Computed values

β-Si3N4 (P63/m), vacancy of Si next to interstitial H, net spin 1 μB at charge -2 and 0 μB at charge -3
functional: HISS
remark: one charge is never the lowest (negative U)
mass-weighted lattice relaxation ΔQ between the -2 and -3 charge states: 1.28 amu^½ Å
maximum atomic displacement between charge states -2 and -3: 0.13 angstrom

interstitial H in amorphous In-Zn oxide (In:Zn = 1:2), 156-atom sample no. 2
functional: DD-PBE0 + transition-state theory with r2SCAN prefactors
remark: a learned potential made the glass; the activation energy is too high, to judge by measurements; corrected for the glass's own relaxation
log10 of the diffusion pre-exponential factor D0 in cm²/s, charge state +1, 100 to 400 °C: -1.1

the reaction AlH2(dmap)* → AlH(dmap)* + H* on Al/Cu-terminated θ-CuAl2(101), dmap: 1-dimethylamino-2-propoxide
functional: RPBE//rev-vdW-DF2
remark: the path may not begin at the reactant's pose
Ea,app (from the gas-phase reactant): -0.28 eV

indium gallium oxide (amorphous, 3 In per 1 Ga), In atom (bonded to 6 O; 2.94 Å from the defect) at an O vacancy holding two H (charge +2; as one H on metal and a hydroxyl; the missing O was bonded to 4 In; nearest metals In at 2.2 Å, In at 2.2 Å, In at 2.2 Å, In at 2.7 Å and In at 3.8 Å)
functional: r²SCAN
remark: such values missed their lab check, which had only other elements; a learned potential made the glass
C_Q(¹¹⁵In): 165 MHz
η (EFG): 0.36

Si0.5Ge0.5(100)-(2×1) with the single dangling bond of every dimer atom passivated by H, band of the symmetric C-H stretch of CH3 bonded to N (2 modes per cell) at the reacting site after the step Si-H* + Hf(NEtMe)4 → Si-Hf(NEtMe)3* + HNEtMe, 1.2 nm² supercell
functional: rev-vdW-DF2
remark: one random arrangement of the alloy; the product may have lower forms
mean length of the bonds involved in the stretch: 1.111 angstrom

the aqueous cleavage of the Si-Cl bond of Si(SiH3)3-Cl (a cluster model of silicon after a halogen's etch) by HO2⁻ (keeping its O-O bond), 3 further explicit waters, etchant at 1 mol/L, an alternative to the lowest path found, associative path
functional: r2SCAN-D4/SMD//B3LYP-D4
remark: this method missed its lab check; rough, as a constrained structure stands in for a saddle
Gibbs energy of activation at 25 °C taken as the largest increase from the reactants or any preceding minimum: 26.1 kJ/mol

hexagonal La2O3, zirconium substituting for lanthanum paired with yttrium substituting for lanthanum, lowest-energy configuration for each charge state
functional: r²SCAN
remark: not checked against measurements
minimum eigenvalue of the elastic dipole tensor P(q = +1), electron chemical potential at the VBM (positive for a defect that expands the host): -14.1 eV
intermediate principal value of the elastic dipole tensor (positive = expansive) for charge state +1, Fermi level at the VBM: -13.1 eV
highest elastic dipole principal value for the defect with charge +1, Fermi level at the top of the valence band (expansion positive): -3.0 eV

H interstitial in amorphous Sn-Zn-O (Sn:Zn = 1:2)
functional: HISS
remark: a learned potential made the glass; not checked against measurements; some of its traps are shallow in r2SCAN, and may ionise in a larger cell
standard deviation over samples of the +1/-1 transition level, between each charge's most stable site: 0.21 eV

Co (P63/mmc, no. 194), diffusion of interstitial phosphorus, ferromagnetic state
functional: r2SCAN on rescaled RPBE geometries
remark: not checked against measurements; this functional tends to overestimate metals' moments
classical (001) in-plane migration barrier (no ZPE): 0.24 eV
ΔEm for in-plane diffusion in (001), incl. RPBE ZPE: 0.22 eV

4H-SiC(0001), with one OH on each top Si atom, ordered monolayer of the aminosilane C15H36N2Si (O-H* + R-SiMe2(NMe2) → O-SiMe2R* + HNMe2, R = 11-aminoundecyl), 2.04 molecules per nm², 1 per cell
functional: BEEF-vdW on rev-vdW-DF2 geometries
remark: this kind of calculation missed its lab check; on the hexagonally stacked one of this polytype's two terraces; such changes were mostly too negative; the uncoated slab has two close forms, which differ in work function
vacuum level shift ΔE_vac on coating, excluding band bending: -0.20 eV

hexagonal GaN, lithium substituting for gallium paired with fluorine substituting for nitrogen, charge +1, spin 1/2, about Cs symmetry, nucleus: Ga with 4 N at 1.94 to 1.95 Å, 4.39 Å from the atom with the most spin, mean of 2 alike
functional: r2SCAN on HSE06 geometries
e²qQ/h for ⁶⁹Ga: 2.60 MHz
N↑ − N↓ in the atom's Voronoi cell: 0.001 electrons

initially clean Si(111)-(2×2) adatom–rest-atom surface after adsorption of 11.7 Br atoms per nm², surface unit cell of 1.53 nm²
functional: r2SCAN+rVV10
remark: a rebuilt layer, which a real surface needn't reach; from a provisional projection; this coverage is unstable against its neighbours, or a lower structure was missed
mean ICOHP for Br-Si pairs where the added Br binds to 1 Si: -6.23 eV
mean ICOBI per Br–Si bond, added Br with 1 Si neighbors: 0.91

H-occupied O vacancy in amorphous In-Zn oxide with In:Zn = 1:5, mean value over the sites
functional: HSE
remark: a learned potential made the glass; not checked against measurements; leaves out levels buried in the valence band, so may be too shallow; some of its traps are shallow in r2SCAN, and may ionise in a larger cell
filled Kohn-Sham defect level relative to the conduction band minimum, charge -1: -0.48 eV

α-Al2O3 (R-3c), vanadium (V, which isn't a vacancy) on Al's site, charge 0, spin 1, about C3 symmetry, nucleus: Al with 6 O at 1.85 to 1.97 Å, 2.81 Å from the atom with the most spin, mean of 3 alike
functional: PBEsol on HSE06 geometries
remark: the isotropic part lacks core polarization
isotropic ²⁷Al HFCC: 3.89 MHz
²⁷Al anisotropic hyperfine constant b (A∥ = a + 2b): 0.86 MHz

surface reaction CH3CHCH2_ads → CH2CHCH2_ads + H_ads on single-crystal Ir(100)
functional: RPBE//rev-vdW-DF2
forward activation barrier from the adsorbed reactant: 0.47 eV
Ea,app (from the gas-phase reactant): -0.22 eV

amorphous mixed oxide of indium, gallium and zinc in the atomic proportions 1:4:1, O atom (bonded to 2 Ga and 2 Zn; 2.93 Å from the defect) at interstitial H (charge +1; as a hydroxyl; nearest metals Zn at 2.5 Å, Ga at 2.5 Å, Ga at 2.6 Å, Zn at 2.6 Å and Ga at 2.7 Å)
functional: LAK on r2SCAN geometries
remark: such values missed their lab check; a learned potential made the glass
¹⁷O quadrupole coupling constant (C_Q): 3.03 MHz

Ga on Si's site near the interface of amorphous SiO2 on amorphous InGaZnO4, 1.9 Å into the amorphous SiO2 from interface 1, at a site bonded to 4 O
functional: HSE
remark: one site in one model; this method missed its lab check
Fermi-contact term A_iso for O-17, atom of highest spin density, q = 0: -45.8 MHz

diamond-cubic Ge (Fd-3m, no. 227), substitutional ruthenium, at the measured lattice, charge -1, spin 1/2, about C3v symmetry, nucleus: Ge with 4 Ge at 2.45 Å, 6.23 Å from the atom with the most spin, mean of 3 alike
functional: HSE
remark: sensitive to the k-mesh; rough, as it's sensitive to the k-mesh; the isotropic part lacks core polarization
smallest-magnitude principal value of the ⁷³Ge hyperfine tensor: -19.0 MHz
intermediate-magnitude principal value of the ⁷³Ge hyperfine tensor: -19.2 MHz
⁷³Ge principal hyperfine coupling constant (largest in magnitude): -21.8 MHz

reaction Mo(CH2CHCH2)Cp(CO)2* → MoCp(CO)2* + CH2CHCH2* on Mo(110) precovered with 11.4 O per nm², 1.75 nm² surface supercell
functional: r2SCAN+rVV10//rev-vdW-DF2
remark: the same calculation in rev-vdW-DF2 missed its lab check on clean surfaces' barriers; the layer has a lower arrangement that the search missed; the layer rearranges into a higher form than its reference, and a lower one may exist; the clean surface's value is doubtful
difference in gas-referenced transition-state energy between the covered and clean surfaces (covered − clean): 3.79 eV

N in-diffusion at Al/Ru-terminated RuAl(110), 1.3 × 10¹⁴ N atoms/cm², migration from the most favorable site no deeper than 2.15 Å to the most favorable one 2.15–4.3 Å deep
functional: rev-vdW-DF2 + harmonic transition-state theory
remark: not checked against measurements
lg(k/s⁻¹) at 200 °C: -2.2
lg(k/s⁻¹) at 300 °C: 0.5
lg(k/s⁻¹) at 400 °C: 2.4

amorphous mixed oxide of indium, gallium and zinc in the atomic proportions 10:1:1, In atom (bonded to 4 O; to 5 O without the defect; 3.29 Å from the defect) at interstitial H (charge -1; as a hydroxyl; nearest metals In at 2.4 Å, In at 2.5 Å, In at 2.7 Å, In at 2.9 Å and Ga at 3.2 Å)
functional: LAK on r2SCAN geometries
remark: such values missed their lab check, which had only other elements; a learned potential made the glass; it may ionize in a larger cell; metals trap two of the electrons, and in HSE06 such forms are almost never as stable as charge +1; includes a lasting rearrangement of the glass
C_Q(¹¹⁵In): -230 MHz

KNbO3 crystallized in a perovskite lattice, R3m phase, (111) film, biaxial strain of -2%
functional: GGA-PBEsol
remark: not checked against measurements
softest optical mode frequency at Γ (20 atoms per cell, LO-TO splitting not included): 107 cm⁻¹
maximum optical phonon frequency at Γ (20-atom cell, LO–TO splitting neglected): 914 cm⁻¹

O interstitial near the interface of SiO2 on the (0001) and (000-1) faces of 4H-SiC, model 3, Si-face 4H-SiC(0001)/SiO2 interface 1, 4.6 Å on the 4H-SiC side, 1 C + 1 Si coordination for charge 0, 3 Si coordination for charge -2
functional: HISS
remark: one site in one model; the same calculation in HSE06 missed its lab check
spacing of the (q/q−1) and (q+1/q) charge transition levels, U_eff = ε(q/q−1) − ε(q+1/q), at q = -1: -1.51 eV

reaction Ti(N(CH3)2)3Cp(g) + 5/2 SiH2Cl2(g) → TiSi2(s) + CpH(g) + 3 CH3NCH2(g) + 1/2 SiCl2(g) + 3/2 H2(g) + 4 HCl(g)
functional: RPBE//rev-vdW-DF2
remark: this method missed its lab check, putting depositions too far uphill
electronic energy of reaction: 6.58 eV
Gibbs free energy change at 200 °C for gaseous reactants and products each at 1 bar: 1.64 eV
Gibbs free energy change at 300 °C for gaseous reactants and products each at 1 bar: 0.74 eV
Gibbs free energy change at 400 °C for gaseous reactants and products each at 1 bar: -0.17 eV

aqueous-phase Ta–N bond scission by F⁻ in the model cluster TaO(OH)2-NHTaO(OH)2 for the oxidised surface of tantalum nitride, with 3 extra explicit water molecules and 1 M etchant, route where the new group first attaches to the metal
functional: ωB97M-V/SMD//B3LYP-D4
remark: this method missed its lab check; the metal has fewer neighbors than in many solids, so may react far more easily than its film; the metal may hold too few waters; ωB97M-V's barriers on metals are below measured ones; forms with a further bridge, which can be much lower, were left out
solvation contribution to the Gibbs free energy of activation (implicit solvent, 25 °C): -9.2 kJ/mol
contribution of the zero-point energy change to the free energy of activation at 25 °C: -4.5 kJ/mol
thermal enthalpy term ΔH‡_therm of the Gibbs energy of activation at 25 °C: -0.3 kJ/mol
ΔG‡ − ΔH‡ at 25 °C (entropic term, −TΔS‡): -0.8 kJ/mol

amorphous mixed oxide of indium, gallium and zinc in the atomic proportions 2:1:2, Ga atom (bonded to 4 O at 1.84 to 1.93 Å), pristine, quenched model 5
functional: LAK on r2SCAN geometries
remark: such values missed their lab check; a learned potential made the glass
⁷¹Ga C_Q: 17.3 MHz

extra Sr atom in phosphosilicate glass with one P to eight Si, average of the lowest-energy sites of the cells
functional: DD-PBE0 on r2SCAN geometries
remark: not checked against measurements; the glass is a bond-switching model; a charge between them is left out, as it didn't stay on the guest
(2+/0) defect level above the top of the valence band: 6.15 eV

HfO2:(La,V) in the polar Pca2₁ phase, on 3.12% and 3.12% of cation sites respectively, zero stress, one Hf30LaVO64 special quasirandom structure (SQS)
functional: HSE06 on r2SCAN+rVV10 geometries
remark: not checked against measurements
calculated VBM–CBM gap (counting any defect levels): 3.03 eV

Cl in fcc Rh: grain-boundary diffusion, Σ9 (221)[1-10] symmetric tilt
functional: r²SCAN
remark: this method missed its lab check
Arrhenius activation energy for diffusion along [1-10], including any point-defect formation term: 1.24 eV
Arrhenius activation energy for diffusion along [11-4], including any point-defect formation term: 1.88 eV
minimum activation energy over directions, referenced to bulk diffusion: -1.50 eV
effective boundary activation energy with segregation, Qgb + E_seg, minus the bulk activation energy (lowest-Q direction): -2.72 eV

hydroxylated monoclinic HfO2(001), with 7.6 bridging OH per nm², band of the bend of OH bonded to two Hf (the 2nd highest in wavenumber of 3 such; one mode per cell) at the reacting site before the step O-H* + O-HfCl3* → (O)2HfCl2* + HCl (earlier: HfCl4 binds at O-H and loses Cl as HCl; one surface proton had also moved), 1.1 nm² cell
functional: r2SCAN+rVV10
remark: not checked against measurements
infrared intensity per cell for polarization perpendicular to the surface: 0.7 km/mol

Ni at the Σ11 (332)[1-10] symmetric tilt grain boundary in fcc Cu, substituting on the most compressed Cu site, one solute atom per 1.20 nm²
functional: r²SCAN
remark: this method missed its lab check
energy change on moving the solute from a substitutional site in bulk Cu to the segregation site: 0.01 eV

amorphous Ga-Zn oxide (Ga:Zn = 1:5), Zn atom (bonded to 5 O; 3.44 Å from the defect) at an O vacancy (charge 0; the missing O was bonded to 1 Ga and 3 Zn; nearest metals Ga at 1.4 Å, Zn at 1.7 Å, Zn at 2.0 Å, Zn at 2.3 Å and Zn at 3.4 Å)
functional: r²SCAN
remark: not checked against measurements; a learned potential made the glass; with the core hole its sign may differ
Zn 1s binding energy shift in the initial-state approximation, relative to the Zn mean in the pristine film: -0.54 eV
initial-state chemical shift of the Zn 1s XPS binding energy from the same atom's defect-free value: -0.09 eV